First-principles data

A Cl_Br center (next to 3 Na and 3 Sn) in a sheet of SnNaBr3 (1 in every 12 substituted) was studied in HSE, where its electron affinity equals 3.74 eV.

The (10-10) facet of ZnCu3Ca2 (P6_3/mmc) (t_film = 13.8 Å) was studied in WC, where its theoretical bandgap equals 0.00 eV.

A Pt_Pd center in Sn2Cu2Pd (P-6m2) (1 in every 6 substituted) was studied in r²SCAN, where its energy of substitution equals -0.02 eV.

The (010) facet of IrCeSb (Pnma) (t_film = 6.8 Å) was studied in r²SCAN, where its average nearest-neighbor distance equals 2.637 angstrom, its z_max − z_min of the slab's atomic positions equals 5.030 angstrom and its shortest interatomic contact equals 2.491 angstrom.

The (010) facet of Tl2Ag2USe4 (C2/m) (t_film = 8.3 Å) was studied in BEEF-vdW, where its vacuum work function equals 4.47 eV.

Within HSE, La2Cu6P3 (P-62m) is found to have a mean density of states in a window of roughly ±0.4 eV centred on E_F of 0.340 states/eV per atom.

A Zn_Al center (site 2 of 3) in Al4CuIr3La2 (C222) (1 in every 12 substituted) was studied in HSE, where its mean density of states in a window of roughly ±0.4 eV centred on E_F equals 0.536 states/eV per atom.

The (100) facet of Zn3Ca2 (P4/mbm) (t_film = 10.6 Å) was studied in r²SCAN, where its γ_surf equals 0.63 J/m2.

ZnPt (Pmmn) was studied in GGA-PBEsol, where its mean density of states in a window of roughly ±0.4 eV centred on E_F equals 0.325 states/eV per atom.

A Ta_Nb center in InPt6Nb (P4/mmm) (1 in every 4 substituted) was studied in GGA-PBEsol, where its energy of substitution equals -0.29 eV.

Within HSE, a Se_Pb (q = 0) center (site 4 of 4) in Pb7S4Se3 (C2/m) (cell size N_atoms = 42) is found to have a theoretical largest gap near E_F of 0.942 eV and a theoretical highest occupied to lowest unoccupied eigenvalue gap of 0.942 eV.

B2 CuPd was studied in HSEsol (remark: doubtful: the average over energy may be far from the value at the Fermi level itself, and can even change the other way), where its mean density of states in a window of roughly ±0.4 eV centred on E_F equals 0.367 states/eV per atom.

Within HSE03, the (100) facet of InK3Br4 (I4/mmm) (t_film = 13.1 Å) is found to have a valence band maximum below the vacuum level of 5.01 eV.

Within r²SCAN, GaCa4P (P4/mmm) is found to have a formation energy of -0.73 eV/atom.

Within r²SCAN, the (100) surface of WRu3 (I4/mmm) (9.5 Å film) is found to have a mean density of states in a window of roughly ±0.2 eV centred on E_F of 1.012 states/eV per atom.

Within rVV10, a Sb_Se center (site 6 of 6) in PtZrHfSe6 (P3m1) (1 in every 24 substituted) is found to have an energy of substitution of 0.64 eV.